Calculated properties

r2SCAN predicts that an O atom (neighbours Ga at 1.86 Å (which has 4 O), Ga at 1.87 Å (4 O), Ga at 1.88 Å (4 O); 3.59 Å from the defect) at an O vacancy holding one H (charge +1; as H on metal; the missing O was bonded to 2 Ga and 1 Zn; nearest metals Zn at 1.7 Å, Ga at 1.8 Å, Ga at 3.1 Å, Ga at 3.3 Å and Ga at 3.3 Å) in amorphous oxide of Ga and Zn in the atomic ratio 2:1 (remark: such values missed their lab check; a learned potential made the glass) has a ¹⁷O NMR quadrupolar coupling parameter C_Q of 5.63 MHz and an EFG asymmetry parameter η of 0.16. r²SCAN ΔSCF on r²SCAN+rVV10 geometries gives an Al atom (bonded to O and 2 C, and to O of the surface) of intact adsorbed AlMe2(OiPr) on clean anatase TiO$_2$(101) (surface coverage 0.86 nm⁻²) (remark: not checked against measurements) an Al 2p3/2 core-level shift relative to Al bonded to O and 2 C in gas-phase AlMe2(OiPr) of -1.02 eV, an initial-state part of the Al 2p3/2 shift (relative to Al bonded to O and 2 C in gaseous AlMe2(OiPr)) of 0.41 eV and a ΔE$_{FS}$, final-state contribution to the Al 2p3/2 BE shift relative to Al bonded to O and 2 C in gaseous DMAI of -1.43 eV. PBEsol predicts that $\mathrm{K_{i}}$ migration in ZrSiO$_4$ (I4$_1$/amd, #141) (path: the lowest for long-range travel along one line, charge +1) (remark: not checked against measurements) has a ΔP$_{min}$, lowest principal value of the transition-state elastic dipole tensor less the orientational average of the ground-state one (P > 0 for expansion) of -2.2 eV, a middle principal value of the elastic dipole difference between the transition state and the orientational average of the ground state, positive for expansion of 0.9 eV and a max. principal value of the migration dipole tensor, transition state minus orientational average of the ground state (> 0 for expansion) of 3.8 eV. transition-state theory on r²SCAN+rVV10 gives the reaction Ta-O + CH3OH → Ta-OCH3 + H-O of one molecule with one Ta-O bond in Ta$_2$O$_5$ in the amorphous state (at a typical 2.03 Å bond making Ta–O–Ta angles of 130° and 135°, target Ta bonded to 6 O, leaving O to 3 Ta) (remark: not checked against measurements; a learned potential made the glass; other bonds change too; may be several orders of magnitude too high; the search is unsure in glasses with a metal; includes the molecule's move from another atom, where it may react more easily; the attacked bond doesn't fully break; no tunnelling or back reaction) a log10 of the reaction rate constant k in s⁻¹ at 25 °C, starting from the molecular precursor state beside the bond of -13.4. B3LYP-D4/C-PCM with 12 explicit outer waters gives [Ce(C$_2$O$_4$)$_2$(H$_2$O)$_4$]⁻(aq) (dodecahedral, doublet, ligand bound by 4 carboxyl O; ligand, in any protonation state: oxalate) an average distance from cerium to the coordinated carboxyl oxygen of 2.491 Å, a mean bond length ⟨Ce–O$_w$⟩ of 2.624 Å, a number of H-bonds donated by the solute to the outer waters of 7 and a number of solute–outer water hydrogen bonds with the solute as acceptor of 10. r²SCAN+rVV10 predicts that a free-standing (001) film of 6 cation layers cut from monoclinic (P21/c) ZrO2 (2×1 cell, bare, doped with 1 Ge for Zr per 54 Å² cell, dopants in the second cation layer) (remark: not checked against measurements) has a Ge dissolution energy from rutile-phase GeO$_2$, with monoclinic ZrO$_2$ as by-product of 0.372 eV per Ge and a doping-induced change in the vacuum level difference (dopant-side surface minus opposite surface) of 0.14 eV. HSE06-D3(BJ)//r²SCAN+rVV10 predicts that the reaction O-H* + Sn(iPr)(NMe2)3 → O-Sn(iPr)(NMe2)2* + HNMe2 (first ligand exchange) on α-cristobalite SiO2(101) with 4.9 single silanols per nm² (1.63 nm² cell) (remark: r2SCAN+rVV10 missed its lab check on barriers; no saddle was found; other bonds change too; the barrier from the intact adsorbed state is unknown) has an overall kinetic barrier (largest E$_{later}$ − E$_{earlier}$ over all pairs of states, counting desorption) of 0.49 eV. r²SCAN+rVV10 gives a freestanding anatase-phase (I41/amd) TiO$_2$ nanosheet with (101) faces and 6 cation layers (2×1 cell, bare, 1 Be on Ti sites and 1 O vacancy per 39 Å² cell, dopants in the outermost cation layer) (remark: not checked against measurements; the k-mesh can miss a band edge) an ionization potential (IP) at the face nearest the dopants of 7.61 eV, an ionization energy (IE) on the side opposite the dopants of 7.48 eV, an E$_{vac}$ − E$_{CBM}$ at the surface near the dopants of 5.19 eV, a far-side electron affinity of 5.05 eV and a theoretical band gap E$_g$ (counting any surface states) of 2.43 eV. r²SCAN-D4//ωB97X-D3(BJ) predicts that the abstraction reaction Si(CH$_3$)$_4$ + CH$_3$ → Si(CH$_2$)(CH$_3$)$_3$ + CH$_4$ in the gas phase (remark: the same calculation in ωB97M-V missed its lab check on activation energies) has an enthalpy barrier at 298 K with respect to the free reactants on the doublet potential energy surface of 37.1 kJ mol⁻¹. binary-encounter-Bethe (BEB) theory on G0W0 levels//ωB97X-D3(BJ) predicts that gaseous BH2(OH2) (name: aquadihydridoboron) (remark: this method missed its lab check) has a peak electron-impact total ionization cross section (TICS) of 6.02 Å². RPBE ΔSCF on r²SCAN+rVV10 geometries gives an Al atom (bonded to 3 N, and to 3 Mo of the surface) of intact adsorbed Al(NMe2)3 on Mo(110) (clean surface) (surface coverage 0.89 nm⁻²) (remark: its lab check passed, but had no case like this; its calibration, in a metal, may not carry over) an Al 2p3/2 core-level binding energy relative to E$_F$ (calibrated against one experimental peak) of 73.42 eV. HSE06 on r²SCAN geometries gives 4H-SiC (P63mc) with a substitutional Pb concentration of 3.0×10²¹/cm³ (6.25% of C lattice sites) (ordered array of neutral impurities on hexagonal (h) sites, 4 nearest-neighbor Si, pure host's r2SCAN lattice, local symmetry 3m, spin-orbit coupling neglected) (remark: not checked against measurements; the structure may be peculiar to so small a cell; another form is close in energy, and other methods may prefer it; the doped cell is a semimetal) a theoretical mean energy of the lowest Pb p level in the gap (above the valence band edge) of 1.36 eV, a theoretical bottom of the lowest Pb p level in the gap (above the valence band edge) of 1.26 eV, a theoretical top of the lowest Pb p level in the gap (above the valence band edge) of 1.44 eV, a filling of the lowest Pb p level in the gap of 100 % and a share on Pb of the lowest Pb p level in the gap of 35 %. r²SCAN ΔSCF on r²SCAN+rVV10 geometries gives a surface Rh atom (bonded to 9 Rh, and to Cl of the adsorbate; level with the adsorbate-free surface's top heavy atom; one of 6 alike) beside reacted WOCl4 (split into Cl2OW (on Rh) and 2 × Cl (on Rh)) on Rh(111) (clean surface) (surface coverage 1.01 nm⁻²) (remark: its lab check passed, but had no case like this; other products may be lower) a Rh 3d5/2 core-level binding energy relative to E$_F$ (calibrated against one experimental peak) of 306.91 eV, a Rh 3d5/2 binding energy shift relative to the substrate peak of -0.31 eV, an initial-state term of ΔE$_B$(Rh 3d5/2) relative to the substrate line of -0.38 eV and a Rh 3d5/2 final-state shift vs. the substrate line of 0.07 eV. r2SCAN predicts that B incorporated on the Si sublattice paired with Y incorporated on the Hf sublattice ($\mathrm{B_{Si}}$–$\mathrm{Y_{Hf}}$) in HfSiO$_4$ (I4$_1$/amd, #141) (charge 0, Cs symmetry, local vibrational mode: the 3rd highest of 3, in a phonon gap) has a mode kinetic energy fraction on O at 1.54 Å from the defect's B of 0.27, a mode kinetic energy fraction on O at 1.52 Å from the defect's B of 0.24, a fractional contribution of the defect's boron atom to the kinetic energy of the mode of 0.23, a fractional contribution to the mode's kinetic energy from the larger contributor of 2 oxygen atoms 1.38 Å from the defect's boron of 0.11, a fraction of the mode's kinetic energy on an O atom 1.38 Å from the defect's B (smaller fraction of 2 such atoms) of 0.11 and a vibration angle of the defect's B atom with respect to the c-axis of 4 deg. RPBE on r²SCAN geometries gives Y on Si's site in TaSi2 (P6222) (rich limits set by the pure elements or spontaneous vacancies, ignoring other compounds) (remark: not checked against measurements) a solution energy of Y under Ta-rich conditions, relative to bulk Y of 2.34 eV and a solution energy of Y under Si-rich conditions, relative to bulk Y of 3.01 eV. HSE06 gives t-phase Hf$_{0.25}$Zr$_{0.75}$O$_2$ (space group P42/nmc) with 6.25 cation% Si (relaxed lattice parameters and positions (zero stress), one Zr$_{23}$Hf$_7$Si$_2$O$_{64}$ SQS, no configurational averaging) (remark: the same calculation in r2SCAN+rVV10 missed its lab check; the tetragonal cell is distorted, and is tetragonal only on average) a one third of the trace of the static dielectric tensor at fixed strain of 48.6, a smallest principal value of ε$_r$^S (static) of 20.0, an intermediate principal static dielectric constant (strain-clamped) of 49.1 and a highest principal static relative permittivity at constant strain of 76.7.